r2SCAN meta-GGA predicts that cubic AlMoF6 (Fm-3m) has a maximum on-site magnetic moment of 1.73 μB, a magnetisation μ_0M of 0.00 T and an E(lowest non-FM order) − E(FM) of -2 meV per magnetic atom.
r2SCAN meta-GGA gives monoclinic Na2Ni3(PO4)2(OH)2 (C2/m) a maximum on-site magnetic moment of 1.65 μB, a magnetisation μ_0M of 0.00 T and an E(lowest non-FM order) − E(FM) of -4 meV per magnetic atom.
r2SCAN+rVV10 predicts that triclinic Ag2Ga3Cl13 (P1) has a maximum on-site magnetic moment of 0.37 μB, a magnetisation μ_0M of 0.00 T and an E(lowest non-FM order) − E(FM) of -2 meV per magnetic atom.
r2SCAN+U predicts that monoclinic NiMn2TeO6 (P2_1/c) has a maximum on-site magnetic moment of 4.22 μB, a magnetisation μ_0M of 0.00 T and an E(lowest non-FM order) − E(FM) of -14 meV per magnetic atom.
r2SCAN+rVV10 gives orthorhombic copper germanate (Pmma) a maximum on-site magnetic moment of 0.69 μB, a magnetisation μ_0M of 0.00 T and an E(lowest non-FM order) − E(FM) of -24.1 meV per magnetic atom.
r2SCAN meta-GGA gives orthorhombic AgPbCuMn2Te4 (Fmm2) a maximum on-site magnetic moment of 4.28 μB, a magnetisation μ_0M of 0.00 T and an E(lowest non-FM order) − E(FM) of -71.8 meV per magnetic atom.
r2SCAN+U predicts that monoclinic manganese tetrafluoride (MnF4) (C2) (remark: the magnetic order is undecided) has a maximum on-site magnetic moment of 2.38 μB, a magnetisation μ_0M of 0.62 T and an E(lowest non-FM order) − E(FM) of 0.0 meV per magnetic atom.
r2SCAN+U predicts that monoclinic MnCrO(PO4) (C2/c) has a maximum on-site magnetic moment of 4.19 μB, a magnetisation μ_0M of 0.26 T and an E(lowest non-FM order) − E(FM) of -87 meV per magnetic atom.
r2SCAN+rVV10 gives orthorhombic CsCoFeTe3 (Ama2) a maximum on-site magnetic moment of 3.25 μB, a magnetisation μ_0M of 0.00 T and an E(lowest non-FM order) − E(FM) of -195 meV per magnetic atom.
r2SCAN+rVV10 predicts that tetragonal Ni5PbGeBi (I4mm) has a maximum on-site magnetic moment of 0.08 μB, a magnetisation μ_0M of 0.03 T and a magnitude of the spin polarization at the Fermi level of 20 %.
r2SCAN meta-GGA gives tetragonal TlBaLaCuO5 (P4/nmm) a maximum on-site magnetic moment of 0.49 μB, a magnetisation μ_0M of 0.00 T and an E(lowest non-FM order) − E(FM) of -72 meV per magnetic atom.
DFT (PBE) gives V6O13 (C2/m) a maximum on-site magnetic moment of 0.74 μB, a magnetisation μ_0M of 0.21 T, a magnitude of the spin polarization at the Fermi level of 94 % and an E(lowest non-FM order) − E(FM) of 2 meV per magnetic atom.
r2SCAN meta-GGA predicts that ThCr2Si2-type BaCo2As2 has a maximum on-site magnetic moment of 1.12 μB, a magnetisation μ_0M of 0.00 T, a magnitude of the spin polarization at the Fermi level of 0.0 % and an E(lowest non-FM order) − E(FM) of -8 meV per magnetic atom.
r2SCAN+U+rVV10 gives tetragonal Ni2MnF6 (P4_2/mnm) a maximum on-site magnetic moment of 4.23 μB, a magnetisation μ_0M of 0.00 T and an E(lowest non-FM order) − E(FM) of -27 meV per magnetic atom.
r2SCAN+U gives rhombohedral CoMnF6 (R-3) a maximum on-site magnetic moment of 2.62 μB, a magnetisation μ_0M of 0.74 T and an E(lowest non-FM order) − E(FM) of 2 meV per magnetic atom.
r2SCAN+U gives BeCoSiO4 (I212121) a maximum on-site magnetic moment of 2.52 μB, a magnetisation μ_0M of 0.00 T and an E(lowest non-FM order) − E(FM) of -1 meV per magnetic atom.